DFT results

We ran r²SCAN on trigonal lutetium(III) fluoride (P-3m1, #164) (uniaxial strain ∥ [0001]: -2.4%) and found that its volume per atom is 13.6 Å3/atom.

We ran PET-MAD-S 1.6 (machine-learned potential) on rhombohedral ordered MgS0.8Te0.2 (R3m, #160) and found that its bulk modulus is 52 GPa.